Simulation summary

With r2SCAN+rVV10//rev-vdW-DF2, we obtain for the reaction C2H2* → 2 CH* on Mo/Si-terminated tetragonal MoSi2(110) (remark: the same calculation in rev-vdW-DF2 missed its lab check) a forward activation barrier from the adsorbed reactant of 1.69 eV and an E<sub>a</sub>,app (from the gas-phase reactant) of -1.65 eV. Calculations on Bi on Sn's site in free-standing monolayer 1T-SnS2 with r2SCAN+rVV10 + spin-orbit coupling (remark: such values missed their lab check) yield a (-/0) CTL above the VBM of 1.10 eV, a (-/0) CTL below the CBM of 0.86 eV and a vacuum-aligned ε(0/-1) of -6.02 eV. With rev-vdW-DF2//r2SCAN+rVV10, we obtain for the reaction [C2H5O]* + Ru(tmm)(CO)3 → [C2H5O]Ru(tmm)(CO)2* + CO (Ru(tmm)(CO)3 = tricarbonyl(trimethylenemethane)ruthenium) at a full inhibitor layer of ethanol (bound by EtOH + OH* → C2H5O* + H2O; 5.6 per nm²), less one molecule per cell, on model native oxide of Cu: Cu<sub>2</sub>O(100), bridging OH coverage 5.6 per nm² (1.43 nm² supercell) (remark: not checked against measurements; a higher saddle may lie on the way; a surface atom is drawn up, over an unknown barrier; an unconfirmed saddle) an E<sub>TS</sub> relative to the separated reactants of 2.45 eV and an activation energy E<sub>a</sub> referenced to the adsorbed state of 3.00 eV. With harmonic transition-state theory on optB88-vdW//rev-vdW-DF2, we obtain for the reaction Ir(acac)3* + O* → Ir(acac)2* + CH3C(O)2CHC(CH3)O* on Ir(211) (acac: acetylacetonate) (remark: the same calculation in rev-vdW-DF2 missed its lab check on barriers; the path may rise further; only an estimate, as no saddle converged; further bonds break past the saddle) a log10 of the site-normalized forward rate constant in s⁻¹ at unit coverages, 200 °C of -12.0, a log10 of the site-normalized forward rate constant in s⁻¹ at unit coverages, 300 °C of -7.7, a log10 of the site-normalized forward rate constant in s⁻¹ at unit coverages, 400 °C of -4.7 and a log10 k<sub>b</sub> (s⁻¹ per site, unit coverages) at 300 °C of -23.6.